DFT results

Task: estimate the GGA-PBEsol result for Co5Al2 [R-3m, rhombohedral].
Answer: K_0 199 GPa

Task: estimate the GGA-PBEsol result for SrAgI5Br [P1, triclinic] (remark: without LO-TO splitting).
Answer: highest-frequency Γ mode without LO–TO splitting 165 cm⁻¹

Q: What does SevenNet-l3i5+D3(BJ) (machine-learned potential) give for BaGeAs2O8 [C2/m, monoclinic] ((001) in-plane biaxial strain of -0.5%)?
A: The lowest zone-center optical phonon frequency (negative if imaginary) is 63.86 cm⁻¹.

Task: estimate the PET-OMat-S (machine-learned potential) result for GaBiS2 [P2/c, monoclinic].
Answer: average volume per atom 23 Å³ per atom